Simulation summary

Cs adsorbed on free-standing single-layer h-BN was studied in HSE (remark: a further charge may be stable), where its charge state with the lowest formation energy at midgap EF equals 1 e, its highest stable charge state equals 1 e and its q_min (stable charge states) equals 0.00 e.